Cs2LiO4P (Cmc21, no. 36)
functional: r²SCAN
phonon free energy at 50 K: 69 meV atom⁻¹
phonon free energy at 100 K: 66 meV atom⁻¹
phonon free energy at 200 K: 50 meV atom⁻¹
phonon free energy at 298 K: 27 meV atom⁻¹
phonon free energy at 600 K: -78 meV atom⁻¹
phonon free energy at 1000 K: -271 meV atom⁻¹

ordered Ga0.5Al0.5Sb (I-42d, no. 122), conduction-band electrons
functional: r2SCAN+SOC
remark: The undoped crystal's own electrons and holes change the coefficient by 10 μV/K or more up to 10¹⁸ per cm³ at 900 K, and the second set's often at heavier doping and lower temperature too. Those values hang on the gap, and on giving electrons and holes the same relaxation time. r2SCAN usually makes a gap too narrow. HSE06 gives these bands a gap of 1.23 eV
300 K Seebeck coefficient when doped to 1e+18 carriers per cubic centimeter: -455 μV/K
300 K Seebeck coefficient when doped to 1e+19 carriers per cubic centimeter: -263 μV/K
300 K Seebeck coefficient when doped to 1e+20 carriers per cubic centimeter: -119 μV/K
300 K Seebeck coefficient when doped to 1e+21 carriers per cubic centimeter: -45 μV/K